First-principles data

Compound	Symmetry	System	Functional	Remark	Formation energy of a close antisite pair [eV]
Hf3P2	#62	hafnium–phosphorus anti-site defect pair, charge: 0	r²SCAN	-	5.53
trirutile CoO6Sb2	-	cobalt–antimony anti-site defect pair, charge: 0	r2SCAN+U	-	2.25
α-Na2O4U	-	sodium–uranium anti-site defect pair, charge: 0	r²SCAN	-	4.34
YPdGa	Pnma	Ga and Pd on each other's sites, charge: 0	r²SCAN	-	0.57
monticellite (CaMgO4Si)	#62	calcium–magnesium anti-site defect pair, charge: 0	r²SCAN	-	0.96
CuAu-type IrNb	-	iridium–niobium anti-site defect pair, charge: 0	r²SCAN	-	1.46
AgAlMg2S4	#121	silver–magnesium anti-site defect pair, charge: 0	r²SCAN	-	0.53
Li3FeN2	Ibam	Fe and Li on each other's sites, charge: 0	r²SCAN	-	1.15
CCo3	#62	carbon–cobalt anti-site defect pair, charge: 0	r²SCAN	ends as another defect, in which an exchanged atom lies far from the site that it was given	4.47
CuGeSc	#189	copper–germanium anti-site defect pair, charge: 0	r²SCAN	-	1.70
fergusonite LaNbO4	C2/c	La and Nb on each other's sites, charge: 0	r²SCAN	-	3.19
Ca2N2Ni	#139	calcium–nickel anti-site defect pair, charge: 0	r²SCAN	ends as another defect, in which an exchanged atom lies far from the site that it was given	4.29
FeSc2Si2	#12	iron–silicon anti-site defect pair, charge: 0	r²SCAN	-	1.97
AlC2Zr3 MAX phase	-	aluminum–zirconium anti-site defect pair, charge: 0	r²SCAN	-	3.29
Co7Fe	#69	cobalt–iron anti-site defect pair, charge: 0	r²SCAN	-	-0.03
Ge2W	#139	germanium–tungsten anti-site defect pair, charge: 0	r²SCAN	-	4.37